DFT results

Within harmonic transition-state theory on r2SCAN+rVV10//rev-vdW-DF2, CH3N(ads) → CH2N(ads) + H(ads) on the Ru(10-11) surface (remark: the same calculation in rev-vdW-DF2 missed its lab check on barriers) is found to have a log10 of the forward rate constant in s⁻¹ at 200 °C of 6.9, a log10 of the forward rate constant in s⁻¹ at 300 °C of 7.9, a log10 of the forward rate constant in s⁻¹ at 400 °C of 8.7 and a log₁₀(k_−1/s⁻¹), reverse step, per site with θ = 1 for each reacting adsorbate, T = 300 °C of 6.3. MoO2(C2H5)Cl(a) → MoO2Cl(a) + C2H5(a) on the molybdenum (110) surface was studied in harmonic transition-state theory on rev-vdW-DF2 (remark: this method missed its lab check on barriers; the barrier may be too low, as DFT didn't follow the whole path; an earlier saddle may be higher), where its log10 of the forward rate constant in s⁻¹ at 200 °C equals 8.8, its log10 of the forward rate constant in s⁻¹ at 300 °C equals 9.5, its log10 of the forward rate constant in s⁻¹ at 400 °C equals 10.0 and its log₁₀(k_−1/s⁻¹), reverse step, per site with θ = 1 for each reacting adsorbate, T = 300 °C equals 6.5.